Calculated properties

According to r²SCAN+rVV10, GePo (space group P2$_{1}$3, No. 198) has a formation energy per atom of 0.11 eV atom⁻¹. At the PBEsol level, Hf$_{4}$CN$_{3}$ (space group P3m1, No. 156) shows a formation energy per atom of -1.66 eV atom⁻¹. At the r2SCAN level, SnAs (space group C2/m, No. 12) shows a formation energy per atom of -0.08 eV atom⁻¹. According to r2SCAN, MoW$_{2}$Ta$_{3}$N$_{4}$ (space group Amm2, No. 38) has a formation energy per atom of -0.80 eV atom⁻¹.